According to r2SCAN + spin-orbit coupling, mobile holes (h⁺) in K₅Te₃ (I4/m) (remark: The undoped crystal's own electrons and holes change the coefficient by 10 μV/K or more up to 10¹⁹ per cm³ at 300 K, up to 10²¹ at 600 K and up to 10²¹ at 900 K, and the second set's often at heavier doping and lower temperature too. Those values, of which some even have their sign reversed, hang on the gap, and on giving electrons and holes the same relaxation time. r2SCAN usually makes a gap too narrow. HSE06 gives these bands a gap of 0.74 eV; The holes are so heavy that they may hop rather than move in bands, which the calculation assumes) has a peak relaxation-time-normalized power factor at 600 K of 4.6 ×10¹⁰ W/(m K² s).
According to DFT-r2SCAN, LaRhSn₅ (P4/mmm) has an elastic constant C44 of 12.6 GPa.
According to DFT-r2SCAN, CaZrPt (P4/nmm) has a platinum electric field gradient (V_zz) of -16.7 ×10²¹ V/m² and a platinum electric field gradient (EFG) asymmetry parameter of 0.00.
At the DFT-r2SCAN level, SrIr₃Zn₂ (P6/mmm) shows a modulus of rigidity (G) of 33.1 GPa, an E-modulus of 92.9 GPa and a universal anisotropy index (5G_V/G_R + K_V/K_R − 6) of 7.6.
At the DFT-r2SCAN level, HgCd₂O₃ (R-3m) shows a mercury electric field gradient (V_zz) of -76.7 ×10²¹ V/m², a mercury electric field gradient (EFG) asymmetry parameter of 0.00, an abs(C_Q) for Hg of 718 MHz and a highest ν_NQR(Hg) of 359 MHz.
At the DFT-HSE06 level, substitutional vanadium on the germanium site in Ge₂SeS (Pmc2₁) (site 2b at 0.5 0.36 0.25) shows a (0/2-) defect level above the top of the valence band of 1.41 eV and a (0/2-) defect level below the bottom of the conduction band of 0.14 eV.
At the r2SCAN+rVV10 with HSE06 band edges level, monoclinic Bi₂Se₃O₁₀(100)/t-ZrO₂(001) (remark: this method missed its lab check) shows a VBO (Bi₂Se₃O₁₀ relative to ZrO₂) of 0.15 eV and a CBO (Bi₂Se₃O₁₀ relative to ZrO₂) of -1.09 eV.
According to r2SCAN+rVV10, a hexagonal copper(II) sulfide (0001)/β-BaO₂H₂(001) stack (remark: this method failed a lab check: work of separation) has an interfacial work of separation of 0.60 J m-2.
According to DFT-HSE06, CaBiF₆ (R-3) has a calculated minimum vertical gap between the valence and conduction bands of 1.63 eV and a calculated SOC-corrected band gap of 1.54 eV.
According to DFT-r2SCAN, CrNi₄ (Immm) has a calculated band-gap energy of 0.00 eV.
According to DFT-r2SCAN, LaYCo₈B₂ (P6/mmm) has a convex hull distance ΔE_hull of 75 meV atom⁻¹, a D(E_F) of 0.50 per eV per atom and a bare Sommerfeld coefficient of 14.2 mJ/(mol K²).
At the DFT-r2SCAN level, Ir-193 Moessbauer spectrometry of La₄IrCu₃ (Pmm2) shows an electric quadrupole splitting at the iridium nucleus of -3.34 mm/s, an iridium electric field gradient (V_zz) of -21.7 ×10²¹ V/m² and an iridium electric field gradient (EFG) asymmetry parameter of 0.08.
According to r2SCAN+rVV10 with HSE06 band edges, substitutional manganese on the antimony site in BiSb₃Te₆ (Cm) (site 2a at 0.19 0 0.4, in the growth that favours it most) (remark: further charges may be stable) has an E_form (E_F at midgap) of 0.21 eV.
At the r2SCAN+rVV10 level, Ba₂RhGe (R3m) shows a plasma energy of 2.50 eV, an rms band velocity at the Fermi level of 3.01 ×10⁵ m/s, a ρ_0 × λ of 28.5 ×10⁻¹⁶ Ω m², a min. plasma freq. of 0.79 eV, a plasma frequency along the direction where it is highest of 3.01 eV and a ρλ along the most favorable axis of 20.2 ×10⁻¹⁶ Ω m².
At the r2SCAN+rVV10 level, BaAg2SiSe4 (I222) shows a u_rms(Ag) along a at 298 K of 0.141 Å, a r.m.s. amplitude of vibration of silver parallel to the b axis at 298 K of 0.174 Å, an rms vibrational amplitude of silver in the c direction at 298 K of 0.208 Å, a u_rms(Ba) along a at 298 K of 0.129 Å, a r.m.s. amplitude of vibration of barium parallel to the b axis at 298 K of 0.117 Å and an rms vibrational amplitude of barium in the c direction at 298 K of 0.107 Å.
At the r2SCAN+rVV10 with HSE06 band edges level, cubic bismuth stannate (110)/rhombohedral lanthanum aluminate (11-20) (remark: this method missed its lab check) shows a VBO (Bi₂Sn₂O₇ relative to LaAlO₃) of -0.50 eV and a CBO (Bi₂Sn₂O₇ relative to LaAlO₃) of -2.42 eV.
At the r2SCAN+rVV10 level, Cd4ZnSe5 (R3m) shows a Cd root mean square displacement (1D RMSD) at 298 K of 0.154 Å, a Zn root mean square displacement (1D RMSD) at 298 K of 0.132 Å and a Se root mean square displacement (1D RMSD) at 298 K of 0.132 Å.
According to r2SCAN with HSE06 band edges, interstitial selenium in Mg₆Se₅S (C2/m) (in the growth that favours it most) (remark: further charges may be stable) has an E_form (E_F at midgap) of 2.21 eV.
At the DFT-r2SCAN level, La₅Ir₂Ag₂ (Cmce) shows an iridium electric field gradient (V_zz) of -10.3 ×10²¹ V/m², an iridium electric field gradient (EFG) asymmetry parameter of 0.20, an abs(C_Q) for Ir of 203 MHz, a highest ν_NQR(Ir) of 102 MHz and a silver electric field gradient (EFG) asymmetry parameter of 0.13.
At the r2SCAN+U level, CaEu₄F₁₀ (Immm) shows an asymptotic Curie temperature of -0.067 K.
According to r2SCAN+rVV10, CaIrCl₆ (C2/m) has a calculated SOC-corrected band gap of 0.41 eV.
According to HSE06 + spin-orbit coupling, mobile holes (h⁺) in CuSnSbSe₃ (P2₁/m) has a (S²σ/τ)_max at T = 600 K subject to abs(S) ≥ 100 μV/K of 34 ×10¹⁰ W/(m K² s).
According to DFT-HSE06, substitutional silver on the silicon site in SiNO glass (atomic ratio Si:N:O = 40:40:20) (remark: this method failed its lab check in oxides; a learned potential made the glass) has a σ of ε(-1/-2) − E_VBM over sites of 1.14 eV.
According to r2SCAN+rVV10, a tetragonal niobium arsenide (001)/rhombohedral aluminum carbide (0001) stack (remark: this method failed a lab check: work of separation) has an interfacial work of separation of 0.53 J m-2.
According to r2SCAN + spin-orbit coupling, Fe₄Pt₅ (I4/mmm) has an orbital magnetic moment of iron with spins along c of 0.074 μ_B and an orbital contribution to the Fe magnetic moment with spins oriented along the a axis of 0.075 μ_B.
According to DFT-r2SCAN, Ca₄YO(BO₃)₃ (Cm) (at 300 K) has a single-grain lattice thermal conductivity κ_l (a axis, 100 nm grain) of 1.6 W/m-K and a phonon thermal conductivity in the c direction inside one 100 nm grain of 2.2 W/m-K.
According to r2SCAN+rVV10, Au-197 Moessbauer spectrometry of RbAuPSe₂S (C2/m) has an electric quadrupole splitting at the gold nucleus of -5.11 mm/s, a gold electric field gradient (V_zz) of -48.1 ×10²¹ V/m² and a gold electric field gradient (EFG) asymmetry parameter of 0.05.
At the DFT-r2SCAN level, Ir-193 Moessbauer spectrometry of Ca₂EuIrO₆ (R-3) shows an isomer shift at Ir nuclei with respect to a metallic Ir absorber of 0.09 mm/s, an electric quadrupole splitting at the iridium nucleus of -0.57 mm/s, an iridium electric field gradient (V_zz) of -3.67 ×10²¹ V/m² and an iridium electric field gradient (EFG) asymmetry parameter of 0.00.
According to r2SCAN with HSE06 band edges, interstitial Bi in Bi2Mo3O12 (P21/c) (remark: further charges may be stable) has a (2+/1+) defect level above the top of the valence band of 2.90 eV and a (2+/1+) defect level below the bottom of the conduction band of 0.78 eV.
At the DFT-r2SCAN level, Na₂V₃SeS₆ (Amm2) shows an electron effective mass m_e* along the a direction of 0.32 m_0, a m_e*[010] of 1.5 m_0 and a conduction-band effective mass along c of 2.0 m_0.
According to r2SCAN + spin-orbit coupling, ZrMn2Al5 (I4/mmm) has an orbital magnetic moment of manganese with spins along c of 0.019 μ_B and an orbital contribution to the Mn magnetic moment with spins oriented along the a axis of 0.020 μ_B.
At the DFT-HSE06 level, negative charge carriers (e⁻) in TaVO₅ (P2₁/c) shows a S at carrier concentration 1e+21 cm⁻³ and T = 900 K of -88 μV/K.